We ran r²SCAN on substitutional N at the O site in low-density amorphous InGaZnO₄ (ρ = 4.75 g/cm³) (at an O site originally bonded to Ga at 1.83 Å, In at 2.10 Å, In at 2.21 Å) (remark: a learned potential made the glass; not checked against measurements, and a related check on crystals missed; a single hole may be bound too weakly; one site in one model) and found that its effective U parameter (correlation energy) is 1.16 eV. We ran HSE on interstitial H near the interface of nitrided SiO2 on 4H-SiC(11-20) (3.8 Å into the amorphous SiO2 from interface 2, bonded to 1 N at charge +1, bonded to 1 Si at charge -1) (remark: one site in one model; its depth differs with its charge; this method missed its lab check) and found that its effective Hubbard correlation energy U of the defect at charge 0 is -2.83 eV. When V_N near the interface of SiO₂ and Si₃N₄, with SiO₂ on top (3.6 Å into the amorphous Si3N4 from interface 2, at a site bonded to 3 Si) is calculated with r²SCAN (remark: one site in one model; not converged with the cell's size; the same calculation in HSE06 missed its lab check), the effective Hubbard correlation energy U of the defect at charge 0 is 1.36 eV. We ran HISS on O_i defect in amorphous In-Ga-Zn oxide, cation ratio In:Ga:Zn = 5:1:6 (at a site where it rests at charge 0 as a peroxide ion, with O bonded to Zn at 1.97 Å, Zn at 1.99 Å, and O bonded to In at 2.15 Å, In at 2.24 Å) (remark: a learned potential made the glass; not checked against measurements, and a related check on crystals missed; a single hole may be bound too weakly; one site in one model) and found that its effective U parameter (correlation energy) is -1.22 eV. We ran HSE on V_O near the a-ZrO₂/a-Al₂O₃ interface (3.0 Å into the amorphous Al2O3 from interface 1, at a site bonded to 3 Al) (remark: one site in one model; not converged with the cell's size; a lower structure may be missing; this method missed its lab check) and found that its effective Hubbard correlation energy U of the defect at charge +1 is -0.91 eV. When an O vacancy near the interface of amorphous Al₂O₃ on cubic bixbyite In₂O₃(001) (0.1 Å into the amorphous Al2O3 from interface 1, at a site bonded to 2 Al + 2 In) is calculated with HSE (remark: one site in one model; a nearby site is lower; a lower state of another sort isn't counted; includes a wider rearrangement of the stack; not converged with the cell's size; a lower structure may be missing; this method missed its lab check), the effective Hubbard correlation energy U of the defect at charge +1 is -0.32 eV. We ran HSE06 (relaxed in HSE06) on an O₂ molecule at an interstitial site in amorphous InGaZnO with an In:Ga:Zn ratio of 4:2:3 (at a site beside a void where it rests at charge 0 as a triplet O2 molecule, with O bonded to no metal, and O bonded to In at 2.59 Å) (remark: a learned potential made the glass; not checked against measurements, and a related check on crystals missed; one site in one model; includes a lasting rearrangement of the glass) and found that its effective U parameter (correlation energy) is 0.47 eV. When the self-trapped-hole peroxide state (q = +2) in a-In-Ga-Zn-O with In:Ga:Zn = 10:1:1 (on atoms within a few Å of an O site at the top of the valence band, originally bonded to Ga at 1.90 Å, Zn at 2.07 Å, In at 2.20 Å, In at 2.27 Å) is calculated with HSE (remark: a learned potential made the glass; not checked against measurements, and a related check on crystals missed; a single hole may be bound too weakly; one site in one model), the effective U parameter (correlation energy) is -0.98 eV. When O_i defect in amorphous In-Ga-Zn oxide, cation ratio In:Ga:Zn = 2:1:3 (at a site where it rests at charge 0 as a peroxide ion, with O bonded to Ga at 1.91 Å, In at 2.38 Å, and O bonded to Zn at 2.01 Å, Zn at 2.02 Å, Zn at 2.15 Å) is calculated with HSE06 (relaxed in HSE06) (remark: a learned potential made the glass; not checked against measurements, and a related check on crystals missed; one site in one model; includes a lasting rearrangement of the glass), the effective U parameter (correlation energy) is -1.05 eV. When the N-for-O substitution in amorphous Ga-Zn oxide with 1 Ga to every 2 Zn (at an O site originally bonded to Ga at 1.92 Å, Zn at 1.96 Å, Zn at 1.99 Å, Zn at 2.09 Å) is calculated with r²SCAN (remark: a learned potential made the glass; not checked against measurements, and a related check on crystals missed; a single hole may be bound too weakly; one site in one model), the effective U parameter (correlation energy) is 0.20 eV. When interstitial O₂ in amorphous Ga-Zn-O (Ga:Zn = 1:5) (at a site beside a void where it rests at charge 0 as a triplet O2 molecule, with O bonded to Zn at 2.40 Å, and O bonded to no metal) is calculated with HSE (remark: a learned potential made the glass; not checked against measurements, and a related check on crystals missed; one site in one model), the effective U parameter (correlation energy) is 0.38 eV. When interstitial H near the interface of Al2O3 on GaN(0001) (5.1 Å into the GaN from interface 2, the N face, (000-1), of GaN against Al2O3, bonded to 1 N at charge +1, bonded to 3 Ga at charge -1) is calculated with HISS (remark: one site in one model; the same calculation in HSE06 missed its lab check), the effective Hubbard correlation energy U of the defect at charge 0 is -2.28 eV. When an interstitial O2 molecule in amorphous In-Ga-Zn oxide (In:Ga:Zn = 3:1:2) (at a site beside a void where it rests at charge 0 as a triplet O2 molecule, with O bonded to In at 2.64 Å, and O bonded to In at 2.53 Å, In at 2.59 Å) is calculated with DD-PBE0 (remark: a learned potential made the glass; not checked against measurements, and a related check on crystals missed; one site in one model), the effective U parameter (correlation energy) is 0.17 eV. We ran r²SCAN on a Ge vacancy near the interface of coherently strained Si₀.₇₅Ge₀.₂₅ on a Si(001) substrate (4.9 Å into the Si0.75Ge0.25 from interface 1, at a site bonded to 1 Ge + 3 Si) (remark: one site in one model; the same calculation in HSE06 missed its lab check) and found that its effective Hubbard correlation energy U of the defect at charge +1 is 0.05 eV, its effective Hubbard correlation energy U of the defect at charge 0 is 0.51 eV and its effective Hubbard correlation energy U of the defect at charge -1 is 0.22 eV. When a vacant N site close to the coherent, pseudomorphic Al₀.₂₅Ga₀.₇₅N/GaN(0001) interface (3.5 Å into the Al0.25Ga0.75N from interface 1, the Ga face, (0001), of GaN against Al0.25Ga0.75N, at a site bonded to 1 Al + 3 Ga) is calculated with r²SCAN (remark: one site in one model; the same calculation in HSE06 missed its lab check), the effective Hubbard correlation energy U of the defect at charge +2 is -0.15 eV, the effective Hubbard correlation energy U of the defect at charge +1 is 2.59 eV and the effective Hubbard correlation energy U of the defect at charge 0 is 0.25 eV. When STHs (O-O peroxide defect, q = +2) in a-Ga-Zn-O (Ga/Zn = 5/1) (on atoms within a few Å of an O site at the top of the valence band, originally bonded to Ga at 1.81 Å, Zn at 1.88 Å, Zn at 1.96 Å) is calculated with DD-PBE0 (remark: a learned potential made the glass; not checked against measurements, and a related check on crystals missed; a single hole may be bound too weakly; one site in one model), the effective U parameter (correlation energy) is 0.32 eV. We ran r²SCAN on the self-trapped-hole peroxide state (q = +2) in a-In-Ga-Zn-O with In:Ga:Zn = 1:2:1 (on atoms within a few Å of an O site at the top of the valence band, originally bonded to Ga at 1.78 Å, Zn at 1.96 Å, In at 2.02 Å) (remark: a learned potential made the glass; not checked against measurements, and a related check on crystals missed; a single hole may be bound too weakly; one site in one model; includes a lasting rearrangement of the glass) and found that its effective U parameter (correlation energy) is -0.35 eV. We ran r²SCAN on interstitial O in amorphous In-Ga-Zn oxide (In:Ga:Zn = 1:3:2) (at a site where it rests at charge 0 as a peroxide ion, with O bonded to Ga at 1.87 Å, Zn at 2.05 Å, and O bonded to Zn at 2.07 Å, In at 2.14 Å) (remark: a learned potential made the glass; not checked against measurements, and a related check on crystals missed; a single hole may be bound too weakly; one site in one model; a lower form of another sort isn't counted) and found that its effective U parameter (correlation energy) is -0.61 eV. When substitutional N at the O site in amorphous In₂O₃ (mean over sites) is calculated with DD-PBE0 (remark: a learned potential made the glass; not checked against measurements, and a related check on crystals missed; a single hole may be bound too weakly), the effective U parameter (correlation energy) is -0.14 eV. When H_i point defect near the interface of a-HfO₂ on a-SiO₂ (0.8 Å into the amorphous SiO2 from interface 1, bonded to 1 O at charge +1, bonded to 1 Hf at charge -1) is calculated with TASK (remark: one site in one model; includes a wider rearrangement of the stack; the H stays a proton, with its electrons on the stack's own atoms; not converged with the cell's size; the same calculation in HSE06 missed its lab check), the effective Hubbard correlation energy U of the defect at charge 0 is -2.68 eV. When interstitial O in non-crystalline In-Ga oxide of metal ratio In:Ga = 2:1 (at a site where it rests at charge 0 as a peroxide ion, with O bonded to Ga at 1.86 Å, In at 2.17 Å, and O bonded to In at 2.22 Å, In at 2.52 Å) is calculated with r²SCAN (remark: a learned potential made the glass; not checked against measurements, and a related check on crystals missed; a single hole may be bound too weakly; one site in one model; includes a lasting rearrangement of the glass; a lower form of another sort isn't counted; the holes would rather be in the valence band), the effective U parameter (correlation energy) is -1.13 eV. When interstitial H near the interface of SiO2 on Si(110) (0.1 Å into the Si from interface 2, bonded to 2 Si at charge +1, bonded to 1 Si at charge -1) is calculated with TASK (remark: one site in one model; its depth differs with its charge; the same calculation in HSE06 missed its lab check), the effective Hubbard correlation energy U of the defect at charge 0 is -0.38 eV. We ran HSE on H_i point defect near the interface of a-SiO₂ on a-InGaZnO₄ (0.9 Å into the amorphous InGaZnO4 from interface 1, bonded to 1 O at charge +1, bonded to 2 Ga at charge -1) (remark: one site in one model; this method missed its lab check) and found that its effective Hubbard correlation energy U of the defect at charge 0 is -4.19 eV. We ran TASK on V_O near the a-Al₂O₃/a-InGaZn₄O₇ interface (0.4 Å into the amorphous Al2O3 from interface 2, at a site bonded to 2 Al + 1 In) (remark: one site in one model; a nearby site is lower; a lower state of another sort isn't counted; includes a wider rearrangement of the stack; not converged with the cell's size; an unsure charge correction; a lower structure may be missing; the same calculation in HSE06 missed its lab check) and found that its effective Hubbard correlation energy U of the defect at charge +1 is -1.03 eV.